First-principles data

Formula; Space group; System; Theory; Remark; Result; experimental value
ordered MoS1.5Se0.5; Cm; -; rev-vdW-DF2; -; direction-averaged hole mass mh (harmonic mean) 0.818 m₀; -
GeSb2Se4; R3m; neutral missing Se atom (V_{Se}) (site 2 of 4), 28-atom cell, μi = μi(pure element); PBEsol; doubtful: it includes the strain energy of another functional's geometry; E_form 1.66 eV; -
CuGaSTe; R3m; (11-20) surface, 4.0 Å thin film; PBEsol; -; E_vac − E_CBM 3.72 eV; -
galena (PbS); Fm-3m; (001) surface, 8.9 Å thin film; LDA; -; calculated energy band gap 0.83 eV; bulk PbS (Fm-3m): band gap = 0.41 eV (direct)
Al7InSb7As; Cm; -; PBEsol; -; "direction-averaged hole mass mh (harmonic mean) 0.161 m₀; formation energy referenced to the Fmm2 phases of In8Sb7As and Al8Sb7As 2.246 meV per atom"; -
ordered Hg0.5Zn0.5S; Cm; neutral missing S atom (V_{S}) (site 4 of 6), periodic cell with 36 atoms; PBE; -; "calculated largest gap near EF 1.051 eV; calculated electronic gap between occupied and empty levels 1.051 eV"; -
Pt5SiTl; P4/mmm; Pb at the Tl position (Pb_{Tl}), +2.25% biaxial strain in the (001) plane (indexed on the ordered cell), 1 in 4; LDA; doubtful; density of states within about 0.4 eV of the Fermi energy 0.402 states/eV per atom; -
HfO4W; Cmmm; -; r2SCAN; doubtful; density of states within about 0.4 eV of the Fermi energy 0.587 states/eV per atom; -
NaYO2; R-3m; (11-20) surface, 6.8 Å film; HSE06@PBE; -; calculated energy band gap 4.04 eV; -
C2Ge2Si3Sn; Pmm2; Bi at the Ge position (Bi_{Ge}) (2-fold site), (001) biaxial strain ε∥ = +3% (ordered-cell indexing), 25% Bi; PBEsol; -; "unit-cell parameter a 3.222 Å; unit-cell parameter b 8.071 Å; unit-cell parameter c 5.497 Å; ⟨dNN⟩ (dopant site, 2-fold coordination) 2.707 Å; change in cell volume per atom 4.209 %"; -
ordered Cd0.5Mg0.5O; R-3m; -; MACE-MPA-0 (machine-learned potential); -; atomic volume 11.6 Å3/atom; -
BP; -; O at the P position (O_{P}) in a sheet, 1 out of 16; LDA; -; largest local magnetic moment (spin contribution) 0.117 Bohr magnetons; -